First-principles data

PBEsol run on HfScB₄ (No. 191), m/n superlattice, m = 2, n = 2 finished: ρph(300 K) in the ab plane = 9.504 μΩ cm, phonon-limited resistivity along the c axis at room temperature = 16.45 μΩ cm, mean free path of electrons at room temperature = 16.21 nm
PBEsol run on Cs2MgC2O6 (R-3m) finished: electron effective mass m* = 0.80 m₀
mBEEF run on Cr₂Zn (No. 139) (remark: not the ground state; doubtful) finished: average DOS within approximately ±0.2 eV of the Fermi level = 0.707 states/eV per atom, mean magnitude of the group velocity on the Fermi surface = 2.534 10⁵ m/s
PBEsol run on MoRu7 (Cmm2) finished: bulk modulus B = 337 GPa
r2SCAN run on Nb₂CN (No. 51) finished: average DOS within approximately ±0.2 eV of the Fermi level = 0.453 states/eV per atom
r²SCAN+D3(BJ) run on Zr₃S₂Se₄ (No. 146), uniaxial [0001] strain of +2% finished: computed Eg (direct) = 1.403 eV
r2SCAN run on InB₄P₄Sb (No. 82) finished: lowest q = 0 optical phonon frequency ν_opt (minus sign if imaginary) = 138.6 cm-1, average κL at room temperature = 49.67 W/(m K), lattice contribution to the thermal conductivity normal to the c axis at room temperature = 47.95 W/(m K), κL,c(300 K) = 53.13 W/(m K), orientation-averaged phonon thermal conductivity at room temperature for isotopically pure material = 50.78 W/(m K)
PBEsol run on hafnium indium carbide MAX phase (No. 194) finished: lowest q = 0 optical phonon frequency ν_opt (minus sign if imaginary) = 47.20 cm-1
r2SCAN run on Ga3BP3Sb (Amm2) finished: lowest q = 0 optical phonon frequency ν_opt (minus sign if imaginary) = 80.91 cm-1
optB88-vdW run on NbCoNiAl (F-43m), -1% uniaxial strain along [111] finished: computed band gap = 0.00 eV
HSE06 run on La₂Mn₂O₃Te₂ (No. 139), constrained to the La₂Mn₂O₃Se₂ lattice finished: computed band gap = 1.87 eV
HSE12s+SOC run on WIr₂In (No. 123) (remark: without LO-TO splitting) finished: top zone-centre optical mode = 210 cm-1
HSE06 run on Pd₅In (No. 155), constrained to the Ag₅In lattice finished: computed band gap = 0.00 eV
HSE06 run on Cu₄Hg₂SiGeS₈ (No. 6), uniaxial [100] strain of -1% finished: volume = 19.8 Å³ per atom
MACE-MPA-0 (machine-learned potential) run on CsMg4PAs2 (P4/mmm), at 4.5 GPa (remark: without LO-TO splitting) finished: top zone-centre optical mode = 323 cm-1
r2SCAN run on In₂Al₂AsP₃ (No. 156) finished: formation energy from the elements = -0.50 eV atom⁻¹